DFT results

HfIBr2 (Pm) by HSEsol -> net spin moment 0.00 μB per atom
TaIrGe (F-43m, cubic) by PBE -> net spin moment 0.00 μB per atom
CrFe2GaGe2 (Amm2, orthorhombic) by r²SCAN (remark: the magnetic order is undecided) -> net spin moment 0.00 μB per atom
Li2BeTiO4 (C2221, orthorhombic) by r²SCAN -> net spin moment 0.00 μB per atom
Cs2CoH7 (Imm2) by r²SCAN -> net spin moment 0.00 μB per atom
C4H2S4 (P1, triclinic) by HSE06+D3 -> net spin moment 0.00 μB per atom
LaPO (P21/m) by r²SCAN -> net spin moment 0.00 μB per atom
ScTi5Te2 (P-4m2, tetragonal) by PBE -> net spin moment 0.00 μB per atom
BeGa2S4 (P-42m, tetragonal) by HSEsol -> net spin moment 0.00 μB per atom
LiSr2AlO4 (I-4, tetragonal) by HSE06 -> net spin moment 0.00 μB per atom
RbTeF7 (R3m, rhombohedral) by PBE -> net spin moment 0.00 μB per atom
NaAu2AsP2 (C2/c, monoclinic) by r2SCAN+rVV10 -> net spin moment 0.00 μB per atom